Computed values

formula, symmetry, theory, result
monoclinic Fe2PtCu2Ni2, C2/m, GGA-PBEsol, net moment 0.99 μB/atom
cubic NaHgBr3, Pm-3m, r²SCAN, density 4.521 g/cm³; mean distance to the nearest neighbour 3.000 Å; lattice constant a 5.542 Å; mean distance from the Na site to its 12 nearest neighbours 3.918 Å